## bare Ge(100), with buckled dimers (p(2×2)), surface Ge atom (bonded to 3 Ge, and to N of the adsorbate; 0.6 Å below the adsorbate-free surface's top heavy atom; one of 2 alike) beside intact adsorbed Ti(NMe2)4, coverage 0.78 per nm²
r²SCAN ΔSCF on r²SCAN+rVV10 geometries results
remark: its lab check passed, but had no case like this; a 3p hole stands in for the 3d one
Ge 3d5/2 core-level binding energy (CLBE, from the surface's pre-adsorption vacuum level, aligned to one measured peak): 33.95 eV
Ge 3d5/2 binding energy shift relative to the substrate peak: 0.15 eV
Ge 3d5/2 XPS shift due to initial-state effects, measured from the substrate's own peak: 0.08 eV
Ge 3d5/2 final-state shift vs. the substrate line: 0.07 eV